Calculated properties

Formula & Case & Method & Remark & Mo 3d5/2 binding energy (referenced to the Fermi level, calibrated to one measured line) [eV] & Mo 3d5/2 binding energy shift relative to the substrate peak [eV] & Mo 3d5/2 BE shift from the substrate line (initial-state part only) [eV] & Relaxation contribution to the Mo 3d5/2 chemical shift with respect to the substrate peak [eV] \\
\hline
bare Mo(110) surface & surface Mo atom (bonded to 10 Mo, and to Br of the adsorbate; level with the adsorbate-free surface's top heavy atom; one of 2 alike) beside intact adsorbed HBr, coverage 0.89 per nm² & r2SCAN ΔSCF on r2SCAN+rVV10 geometries & at best metastable, as a reacted form is lower & 227.73 & -0.17 & -0.03 & -0.14 \\